DFT results

crystal & case & theory & remark & result \\
\hline
near-interface Si dangling bond with three O back-bonds at SiO2/Si-strained Si0.75Ge0.25(001) & 3.6 Å into the amorphous SiO2 from interface 2, total charge 0, reaction: Si-H + H2S → Si-SH + H2 & DFT (r2SCAN) & one path at one site in one model; not checked against measurements & forward energy barrier 1.71 eV \\
amorphous oxide of In and Zn in the atomic ratio 1:5 & O atom (bonded to 1 In and 3 Zn at 1.96 to 2.12 Å), quenched, defect-free, sample ID 6 & HSE06 on r2SCAN geometries & such values missed their lab check; a learned potential made the glass; the sign means little, as η is near 1 & ¹⁷O QCC (C_Q) 1.05 MHz \\
amorphous oxide of In and Zn in the atomic ratio 1:3 & O atom (bonded to 1 In and 3 Zn; to 1 In and 2 Zn without the defect; 2.77 Å from the defect) at an O vacancy holding one H (charge +1; as H on metal; the missing O was bonded to 1 In and 3 Zn; nearest metals Zn at 1.8 Å, Zn at 2.0 Å, In at 2.4 Å, Zn at 2.5 Å and Zn at 3.0 Å) & LAK on r2SCAN geometries & such values missed their lab check; a learned potential made the glass; the sign means little, as η is near 1 & ¹⁷O QCC (C_Q) 2.91 MHz \\
the gas-phase ligand exchange Sc(C2H5)2Br + Zn(C2H5)2 → Sc(C2H5)3 + Zn(C2H5)Br & - & collision-limit rate theory on PW6B95-D3(BJ)//ωB97X-D3(BJ) & not checked against measurements; no saddle was found, and the real rate may be far lower & base-10 logarithm of an upper limit to the limiting high-pressure rate constant k_∞ in cm³ molecule⁻¹ s⁻¹ at 100 °C -18.8; base-10 logarithm of an upper limit to the limiting high-pressure rate constant k_∞ in cm³ molecule⁻¹ s⁻¹ at 200 °C -16.7; base-10 logarithm of an upper limit to the limiting high-pressure rate constant k_∞ in cm³ molecule⁻¹ s⁻¹ at 300 °C -15.4; base-10 logarithm of an upper limit to the limiting high-pressure rate constant k_∞ in cm³ molecule⁻¹ s⁻¹ at 400 °C -14.4 \\